First-principles data

When an O atom (bonded to 1 In, 1 Ga and 1 Zn; 3.51 Å from the defect) at an O vacancy (charge 0; the missing O was bonded to 1 In, 1 Ga and 1 Zn; nearest metals In at 1.6 Å, Ga at 1.6 Å, Zn at 2.7 Å, Zn at 3.1 Å and Ga at 3.4 Å) in amorphous-phase InGaZnO4 is calculated with r²SCAN (remark: not checked against measurements; a learned potential made the glass; with the core hole its sign may differ), the initial-state chemical shift of the O 1s binding energy from its mean in the defect-free film is -0.12 eV and the change in the atom's initial-state O 1s binding energy on introducing the defect is 0.12 eV. When an O atom (bonded to 2 In, 1 Ga and 1 Zn; 2.81 Å from the defect) at interstitial H (charge -1; as a hydroxyl; nearest metals Zn at 2.7 Å, Ga at 2.7 Å, Zn at 2.7 Å, In at 2.8 Å and In at 3.0 Å) in amorphous In-Ga-Zn oxide (In:Ga:Zn = 4:2:3) is calculated with r²SCAN (remark: not checked against measurements; a learned potential made the glass; metals trap two of the electrons, and in HSE06 such forms are almost never as stable as charge +1; includes a lasting rearrangement of the glass; without the cell's charged background, about 0.2 eV higher per unit of positive charge; with the core hole its sign may differ), the initial-state chemical shift of the O 1s binding energy from its mean in the defect-free film is 0.26 eV and the change in the atom's initial-state O 1s binding energy on introducing the defect is 0.02 eV. When an O atom (bonded to 2 Ga and 1 Zn; 3.14 Å from the defect) at an O vacancy (charge 0; the missing O was bonded to 3 Ga; nearest metals Ga at 1.5 Å, Ga at 1.9 Å, Ga at 2.5 Å, Ga at 3.1 Å and Ga at 3.5 Å) in amorphous GaZnO_x (Ga/Zn = 5/1) is calculated with r²SCAN (remark: not checked against measurements; a learned potential made the glass; with the core hole its sign may differ), the initial-state chemical shift of the O 1s binding energy from its mean in the defect-free film is -0.28 eV and the change in the atom's initial-state O 1s binding energy on introducing the defect is -0.33 eV. When an O atom (bonded to 2 In and 1 Ga; 2.48 Å from the defect) at interstitial H (charge -1; as H on metal; nearest metals Ga at 1.7 Å, In at 2.0 Å, In at 2.7 Å, Ga at 3.0 Å and In at 3.6 Å) in amorphous In-Ga oxide (In:Ga = 1:1) is calculated with r²SCAN (remark: not checked against measurements; a learned potential made the glass; usually not the lowest form at this charge; without the cell's charged background, about 0.2 eV higher per unit of positive charge; with the core hole its sign may differ), the initial-state chemical shift of the O 1s binding energy from its mean in the defect-free film is 0.17 eV and the change in the atom's initial-state O 1s binding energy on introducing the defect is 0.17 eV. We ran r²SCAN on an O atom (bonded to 2 In and 1 Ga; 2.82 Å from the defect) at an O vacancy (charge 0; the missing O was bonded to 1 In and 2 Ga; nearest metals Ga at 1.4 Å, In at 1.9 Å, Ga at 2.0 Å, In at 3.5 Å and In at 3.6 Å) in amorphous multicomponent oxide with In, Ga and Zn cations in a mole ratio of 4:1:1 (remark: not checked against measurements; a learned potential made the glass; with the core hole its sign may differ) and found that its initial-state chemical shift of the O 1s binding energy from its mean in the defect-free film is -0.14 eV and its change in the atom's initial-state O 1s binding energy on introducing the defect is 0.30 eV. When an O atom (bonded to 2 In, 1 Ga and 1 Zn; to 2 In and 1 Ga without the defect; 3.85 Å from the defect) at interstitial H (charge +1; as a hydroxyl; nearest metals Zn at 2.3 Å, Ga at 2.4 Å, Ga at 2.7 Å, Zn at 2.9 Å and Zn at 3.1 Å) in amorphous multicomponent oxide with In, Ga and Zn cations in a mole ratio of 1:1:2 is calculated with r²SCAN (remark: not checked against measurements; a learned potential made the glass; includes a lasting rearrangement of the glass; without the cell's charged background, about 0.2 eV higher per unit of positive charge; with the core hole its sign may differ), the initial-state chemical shift of the O 1s binding energy from its mean in the defect-free film is -0.42 eV and the change in the atom's initial-state O 1s binding energy on introducing the defect is 0.65 eV. When an O atom (bonded to 2 In and 1 Ga; 2.95 Å from the defect) at an O vacancy (charge 0; the missing O was bonded to 3 In and 1 Ga; nearest metals In at 2.1 Å, In at 2.1 Å, Ga at 2.2 Å, In at 2.4 Å and In at 2.6 Å) in amorphous In-Ga-Zn oxide (In:Ga:Zn = 3:1:1) is calculated with r²SCAN (remark: not checked against measurements; a learned potential made the glass; it may ionize in a larger cell; with the core hole its sign may differ), the initial-state chemical shift of the O 1s binding energy from its mean in the defect-free film is 0.46 eV and the change in the atom's initial-state O 1s binding energy on introducing the defect is 0.52 eV. When an O atom (bonded to 4 In; 2.67 Å from the defect) at interstitial H (charge -1; as H on metal; nearest metals In at 1.8 Å, Zn at 2.0 Å, In at 2.8 Å, In at 2.9 Å and Ga at 2.9 Å) in amorphous multicomponent oxide with In, Ga and Zn cations in a mole ratio of 2:1:1 is calculated with r²SCAN (remark: not checked against measurements; a learned potential made the glass; usually not the lowest form at this charge; without the cell's charged background, about 0.2 eV higher per unit of positive charge; with the core hole its sign may differ), the initial-state chemical shift of the O 1s binding energy from its mean in the defect-free film is -0.17 eV and the change in the atom's initial-state O 1s binding energy on introducing the defect is -0.17 eV. We ran r²SCAN on interstitial H (charge -1; with two electrons trapped on metals) in amorphous GaZnO_x (Ga/Zn = 1/1) (remark: not checked against measurements; a learned potential made the glass; without the cell's charged background, about 0.2 eV higher per unit of positive charge; with the core hole its sign may differ; some sites may ionize in a larger cell; most sites include a lasting rearrangement of the glass; most sites are probably less stable than at charge +1) and found that its O 1s core-level shift ΔE_B in the initial-state approximation, averaged over O within 4 Å of the defect excluding hydroxyl groups and referenced to those atoms without the defect (mean value for 8 sites) is -0.06 eV, its initial-state O 1s ⟨E_B(with defect) − E_B(without defect)⟩ over the same non-OH O atoms within 4 Å of the defect (minimum of 8 sites) is -0.16 eV and its initial-state O 1s binding energy shift (averaged over non-hydroxyl O within 4 Å of the defect, relative to the same atoms in the defect-free structure, maximum of 8 sites) is 0.12 eV. We ran r²SCAN on an O atom (bonded to 2 In and 2 Zn; 3.54 Å from the defect) at an O vacancy holding one H (charge +1; as H on metal; the missing O was bonded to 1 In and 3 Zn; nearest metals Zn at 1.9 Å, Zn at 1.9 Å, Zn at 2.5 Å, In at 2.7 Å and In at 3.3 Å) in amorphous In-Zn oxide (In:Zn = 1:3) (remark: not checked against measurements; a learned potential made the glass; the structure isn't a minimum in HSE06; without the cell's charged background, about 0.2 eV higher per unit of positive charge; with the core hole its sign may differ) and found that its initial-state chemical shift of the O 1s binding energy from its mean in the defect-free film is 0.46 eV and its change in the atom's initial-state O 1s binding energy on introducing the defect is 0.14 eV. When an O atom (bonded to 1 In, 1 Ga and 1 Zn; to 2 In, 1 Ga and 1 Zn without the defect; 3.43 Å from the defect) at an O vacancy holding one H (charge -1; as H on metal; the missing O was bonded to 3 In; nearest metals In at 1.5 Å, In at 2.2 Å, Ga at 2.5 Å, In at 2.7 Å and In at 3.5 Å) in amorphous In-Ga-Zn oxide (In:Ga:Zn = 3:1:2) is calculated with r²SCAN (remark: not checked against measurements; a learned potential made the glass; it may ionize in a larger cell; metals trap two of the electrons, and in HSE06 such forms are almost never as stable as charge +1; includes a lasting rearrangement of the glass; without the cell's charged background, about 0.2 eV higher per unit of positive charge; with the core hole its sign may differ), the initial-state chemical shift of the O 1s binding energy from its mean in the defect-free film is 0.12 eV and the change in the atom's initial-state O 1s binding energy on introducing the defect is -0.40 eV. We ran r²SCAN on an O atom (bonded to 2 In and 1 Ga; 1.49 Å from the defect) at interstitial H (charge -1; as a hydroxyl; nearest metals In at 2.5 Å, In at 2.7 Å, Ga at 2.8 Å, In at 2.8 Å and In at 2.9 Å) in amorphous multicomponent oxide with In, Ga and Zn cations in a mole ratio of 2:2:1 (remark: not checked against measurements; a learned potential made the glass; metals trap two of the electrons, and in HSE06 such forms are almost never as stable as charge +1; without the cell's charged background, about 0.2 eV higher per unit of positive charge; with the core hole its sign may differ) and found that its initial-state chemical shift of the O 1s binding energy from its mean in the defect-free film is 0.03 eV and its change in the atom's initial-state O 1s binding energy on introducing the defect is -0.37 eV. We ran r²SCAN on an O atom (bonded to 3 Ga; 3.69 Å from the defect) at interstitial H (charge +1; as a hydroxyl; nearest metals Ga at 2.3 Å, Ga at 2.4 Å, Ga at 2.5 Å, Ga at 2.8 Å and Ga at 3.4 Å) in amorphous In-Ga oxide (In:Ga = 1:5) (remark: not checked against measurements; a learned potential made the glass; includes a lasting rearrangement of the glass; without the cell's charged background, about 0.2 eV higher per unit of positive charge; with the core hole its sign may differ) and found that its initial-state chemical shift of the O 1s binding energy from its mean in the defect-free film is 0.85 eV and its change in the atom's initial-state O 1s binding energy on introducing the defect is 0.18 eV. When an O atom (of a hydroxyl; neighbours Zn at 2.06 Å (which has 4 O), In at 2.28 Å (6 O), In at 2.29 Å (6 O); H at 0.972 Å; 0.97 Å from the defect) at interstitial H (charge +1; as a hydroxyl; nearest metals Zn at 2.5 Å, In at 2.6 Å, In at 2.6 Å, Zn at 2.6 Å and Zn at 2.9 Å) in amorphous InZnO_x (In/Zn = 1/1) is calculated with r²SCAN (remark: not checked against measurements; a learned potential made the glass; includes a lasting rearrangement of the glass; without the cell's charged background, about 0.2 eV higher per unit of positive charge; with the core hole its sign may differ), the initial-state chemical shift of the O 1s binding energy from its mean in the defect-free film is 0.92 eV and the change in the atom's initial-state O 1s binding energy on introducing the defect is 1.16 eV. When an O atom (bonded to 1 In, 1 Ga and 1 Zn; 3.91 Å from the defect) at interstitial H (charge -1; as a hydroxyl; nearest metals Zn at 2.5 Å, Zn at 2.5 Å, Zn at 2.6 Å, In at 2.7 Å and In at 2.7 Å) in amorphous In-Ga-Zn oxide (In:Ga:Zn = 2:1:3) is calculated with r²SCAN (remark: not checked against measurements; a learned potential made the glass; metals trap two of the electrons, and in HSE06 such forms are almost never as stable as charge +1; includes a lasting rearrangement of the glass; without the cell's charged background, about 0.2 eV higher per unit of positive charge; with the core hole its sign may differ), the initial-state chemical shift of the O 1s binding energy from its mean in the defect-free film is -0.59 eV and the change in the atom's initial-state O 1s binding energy on introducing the defect is 0.09 eV. When an O atom (bonded to 4 In; 2.79 Å from the defect) at interstitial H (charge -1; as H on metal; nearest metals In at 1.8 Å, In at 2.1 Å, In at 2.9 Å, In at 2.9 Å and In at 3.2 Å) in amorphous multicomponent oxide with In, Ga and Zn cations in a mole ratio of 10:1:1 is calculated with r²SCAN (remark: not checked against measurements; a learned potential made the glass; usually not the lowest form at this charge; without the cell's charged background, about 0.2 eV higher per unit of positive charge; with the core hole its sign may differ), the initial-state chemical shift of the O 1s binding energy from its mean in the defect-free film is 0.13 eV and the change in the atom's initial-state O 1s binding energy on introducing the defect is 0.24 eV. We ran r²SCAN on an O atom (bonded to 4 Zn; 2.78 Å from the defect) at an O vacancy holding one H (charge -1; as H on metal; the missing O was bonded to 4 Zn; nearest metals Zn at 1.4 Å, Zn at 1.6 Å, Zn at 1.8 Å, Zn at 2.2 Å and Zn at 3.6 Å) in amorphous Ga-Zn oxide (Ga:Zn = 1:5) (remark: not checked against measurements; a learned potential made the glass; metals trap two of the electrons, and in HSE06 such forms are almost never as stable as charge +1; without the cell's charged background, about 0.2 eV higher per unit of positive charge; with the core hole its sign may differ) and found that its initial-state chemical shift of the O 1s binding energy from its mean in the defect-free film is -0.08 eV and its change in the atom's initial-state O 1s binding energy on introducing the defect is -0.05 eV. When an O atom (bonded to 2 In and 1 Ga; 3.17 Å from the defect) at an O vacancy holding two H (charge +2; as one H on metal and a hydroxyl; the missing O was bonded to 3 In; nearest metals In at 2.0 Å, In at 2.3 Å, In at 2.6 Å, In at 2.9 Å and In at 3.3 Å) in amorphous multicomponent oxide with In, Ga and Zn cations in a mole ratio of 5:1:6 is calculated with r²SCAN (remark: not checked against measurements; a learned potential made the glass; without the cell's charged background, about 0.2 eV higher per unit of positive charge; with the core hole its sign may differ), the initial-state chemical shift of the O 1s binding energy from its mean in the defect-free film is -0.11 eV and the change in the atom's initial-state O 1s binding energy on introducing the defect is 0.23 eV. We ran r²SCAN on an O atom (bonded to 4 In; 3.75 Å from the defect) at an O vacancy (charge 0; the missing O was bonded to 3 In and 1 Ga; nearest metals Ga at 1.5 Å, In at 1.8 Å, In at 2.4 Å, In at 3.3 Å and Ga at 3.3 Å) in amorphous In-Ga oxide (In:Ga = 3:1) (remark: not checked against measurements; a learned potential made the glass; with the core hole its sign may differ) and found that its initial-state chemical shift of the O 1s binding energy from its mean in the defect-free film is -0.24 eV and its change in the atom's initial-state O 1s binding energy on introducing the defect is 0.07 eV. When an O atom (bonded to 1 Ga and 3 Zn; 3.01 Å from the defect) at interstitial H (charge -1; as H on metal; nearest metals Zn at 1.6 Å, Zn at 1.7 Å, Ga at 2.3 Å, Zn at 2.8 Å and In at 3.1 Å) in amorphous multicomponent oxide with In, Ga and Zn cations in a mole ratio of 1:3:6 is calculated with r²SCAN (remark: not checked against measurements; a learned potential made the glass; usually not the lowest form at this charge; without the cell's charged background, about 0.2 eV higher per unit of positive charge; with the core hole its sign may differ), the initial-state chemical shift of the O 1s binding energy from its mean in the defect-free film is 0.05 eV and the change in the atom's initial-state O 1s binding energy on introducing the defect is -0.12 eV. We ran r²SCAN on an O atom (bonded to 3 In; 2.91 Å from the defect) at an O vacancy (charge +2; the missing O was bonded to 2 In and 1 Ga; nearest metals In at 2.2 Å, Ga at 2.3 Å, In at 2.6 Å, In at 3.0 Å and Ga at 3.4 Å) in amorphous multicomponent oxide with In, Ga and Zn cations in a mole ratio of 3:2:1 (remark: not checked against measurements; a learned potential made the glass; without the cell's charged background, about 0.2 eV higher per unit of positive charge; with the core hole its sign may differ) and found that its initial-state chemical shift of the O 1s binding energy from its mean in the defect-free film is -0.19 eV and its change in the atom's initial-state O 1s binding energy on introducing the defect is 0.34 eV. When an O atom (bonded to 4 In; 3.14 Å from the defect) at interstitial H (charge +1; as a hydroxyl; nearest metals In at 2.5 Å, In at 2.6 Å, In at 2.9 Å, In at 3.1 Å and In at 3.3 Å) in amorphous-phase In2O3 is calculated with r²SCAN (remark: not checked against measurements; a learned potential made the glass; the structure isn't a minimum in HSE06; without the cell's charged background, about 0.2 eV higher per unit of positive charge; with the core hole its sign may differ), the initial-state chemical shift of the O 1s binding energy from its mean in the defect-free film is -0.18 eV and the change in the atom's initial-state O 1s binding energy on introducing the defect is 0.03 eV. We ran r²SCAN on an O atom (bonded to 1 In and 2 Ga; 1.61 Å from the defect) at interstitial H (charge -1; as a hydroxyl; nearest metals Zn at 2.4 Å, Ga at 2.5 Å, Ga at 2.6 Å, In at 2.8 Å and Ga at 2.8 Å) in amorphous multicomponent oxide with In, Ga and Zn cations in a mole ratio of 2:1:2 (remark: not checked against measurements; a learned potential made the glass; the structure isn't a minimum in HSE06; it may ionize in a larger cell; metals trap two of the electrons, and in HSE06 such forms are almost never as stable as charge +1; includes a lasting rearrangement of the glass; without the cell's charged background, about 0.2 eV higher per unit of positive charge; with the core hole its sign may differ) and found that its initial-state chemical shift of the O 1s binding energy from its mean in the defect-free film is -0.22 eV and its change in the atom's initial-state O 1s binding energy on introducing the defect is 0.27 eV. We ran r²SCAN on an O atom (bonded to 3 Ga; 2.94 Å from the defect) at an O vacancy (charge 0; the missing O was bonded to 3 Ga; nearest metals Ga at 1.5 Å, Ga at 1.6 Å, Ga at 2.5 Å, Ga at 3.3 Å and Ga at 3.3 Å) in amorphous Ga2O3 (remark: not checked against measurements; a learned potential made the glass; with the core hole its sign may differ) and found that its initial-state chemical shift of the O 1s binding energy from its mean in the defect-free film is 0.18 eV and its change in the atom's initial-state O 1s binding energy on introducing the defect is -0.20 eV.